Simulation summary

| formula | case | functional | remark | result |
|---|---|---|---|---|
| rock salt-structured LiCl(001) covered by Cu(111) | - | r2SCAN+rVV10 | this method failed a lab check: a work of adhesion's change between two substrates | interfacial cleavage energy 0.37 J/m²; work of adhesion (capped at twice the metal surface energy) 0.37 J/m²; contact angle 143 deg |
| substitutional Ga on the Si site at the Y<sub>3</sub>Si<sub>5</sub>(0001)/Si(111) interface | sheet concentration of 1.3×10¹⁴ atoms/cm² | r2SCAN | a nearly equal site gives another shift; an idealized interface; this method failed its lab check | n-type SBH modulation by the interfacial dopant, relative to the undoped contact 0.22 eV |
| interface of InGaP (In content 68.75%) with InAlAs (In content 50%) on a (001) InP substrate | - | HSE06 + SOC | - | barrier height for electrons going from In<sub>0.6875</sub>Ga<sub>0.3125</sub>P to In<sub>0.5</sub>Al<sub>0.5</sub>As 0.147 eV; barrier height for holes going from In<sub>0.6875</sub>Ga<sub>0.3125</sub>P to In<sub>0.5</sub>Al<sub>0.5</sub>As -0.048 eV; calculated bandgap of In<sub>0.6875</sub>Ga<sub>0.3125</sub>P 1.329 eV; calculated bandgap of In<sub>0.5</sub>Al<sub>0.5</sub>As 1.429 eV |
| YZn/4H-SiC(000-1) metal-semiconductor junction | - | r2SCAN with HSE06 band edges | this method failed its lab check | electron Schottky barrier 2.24 eV; hole Schottky barrier 0.90 eV |
| a-HfSiO<sub>4</sub>/NiTl interface | - | r2SCAN | a learned potential made the glass | electrode work function (WF) after interface cleavage 3.544 eV; unrelaxed W<sub>ad</sub> 0.264 J/m² |
| Ag(111) on MgF2(110) (rutile structure) | - | r2SCAN+rVV10 with HSE06 band edges | - | electron Schottky barrier 2.84 eV |
| 1L phosphorene/Al(100) interface | - | r2SCAN+rVV10 with HSE06 band edges | this method failed a lab check: a barrier's change between two contacts, against spectra | electron Schottky barrier 0.468 eV; hole Schottky barrier 1.05 eV |
| tetragonal CdZnTe<sub>2</sub>(100) [zincblende (110)]/cubic InSb(110) | - | r2SCAN+rVV10 with HSE06 band edges | not checked against measurements | barrier height for holes going from CdZnTe<sub>2</sub> to InSb -0.68 eV; barrier height for electrons going from InSb to CdZnTe<sub>2</sub> 0.76 eV |